DFT results

With r2SCAN meta-GGA, we obtain for the HfSnGe2O8 (100) surface (Imm2) (9.8 Å film) an electron affinity of 5.8 eV.

Calculations on F substituting for O in CaCuO2 (P4/mmm) (1 in 16) with r2SCAN+D4 yield a ΔE_sub of -1.3 eV.

With DFT-LDA, we obtain for the BeZnSe2 (110) surface (Pmn21) (10.2 Å film) an ionization potential (IP) of 5.6 eV.

Calculations on Ag4PtCu3 (C2/m) with BEEF-vdW yield a N(E) within ~0.4 eV of EF of 0.285 states/eV per atom and a mixing energy relative to Pt5Cu3 and Ag5Cu3 in the R-3m structure of 2.762 meV/atom.